* GeSi7 in P-43m: DFT-HSE06 calculated lowest direct bandgap 0.96 eV
* ordered Hf0.125Zr0.875 in Immm, (001) slab: DFT-r2SCAN surface formation energy 2.0 J m-2